Calculated properties

According to PBE+D4, the (11-20) facet of trigonal barium magnesium phosphide (BaMg2P2) (P-3m1) (film thickness 11.0 Å) (remark: doubtful: it includes the strain energy of another functional's geometry) has a surface energy of 0.89 J/m2.

According to MACE-MPA-0 (machine-learned potential), the (110) facet of cubic barium yttrium tantalum oxide (Ba2YTaO6) (Fm-3m) (film thickness 11.9 Å) has a surface energy of 1.26 J/m2.

At the PBE level, the (010) surface of Ni2SiGe (Pmc21) (11.5 Å film) shows a surface energy of 1.87 J/m2.

At the PBEsol level, rutile HfO2(100) (film thickness 4.8 Å) shows a surface energy of 1.34 J/m2.

At the MACE-MPA-0 (machine-learned potential) level, the (0001) facet of trigonal tin oxide (SnO2) (P3_221) (film thickness 10.4 Å) shows a surface energy of 0.35 J/m2.

At the PBE level, rhombohedral Ga2NAs(11-20) (R3m) (film thickness 5.4 Å) shows a surface energy of 0.40 J/m2.

According to PBE+D3, the (11-20) surface of CuPt-ordered InGaAs2 (R3m) (4.2 Å film) (remark: doubtful: it includes the strain energy of another functional's geometry) has a surface energy of 0.53 J/m2.

According to PET-OMAD-S (machine-learned potential), the (010) surface of HfTi3N2 (Amm2) (13.9 Å film) has a surface energy of 2.04 J/m2.